DFT results

Formula; Symmetry; Theory; Remark; Cell volume per atom [A^3/atom]
orthorhombic manganese vanadium boride MnV2B4; Immm; r2SCAN+rVV10; doubtful; 8.4